crystal; symmetry; method; result
CuAlCr4Te8; F-43m; r2SCAN+rVV10; "single-axis rms displacement u_rms (Cu, 298 K) 0.111 angstrom; single-axis rms displacement u_rms (Al, 298 K) 0.094 angstrom; single-axis rms displacement u_rms (Cr, 298 K) 0.089 angstrom; single-axis rms displacement u_rms (Te, 298 K) 0.090 angstrom"
Ba2RhO4; I41/acd; r²SCAN; "single-axis rms displacement u_rms (Ba, 298 K) 0.080 angstrom; single-axis rms displacement u_rms (Rh, 298 K) 0.060 angstrom; single-axis rms displacement u_rms (O, 298 K) 0.102 angstrom"